First-principles data

tetragonal Ti3CN2 [P4/nmm, No. 129] was studied in HSE06 (remark: doubtful: it includes the strain energy of another functional's geometry), where its formation energy equals -1.59 eV per atom.
monoclinic ordered Ge0.5Si0.5O2 [Pc, No. 7] was studied in SevenNet-0 (machine-learned potential), where its formation energy equals -2.25 eV per atom.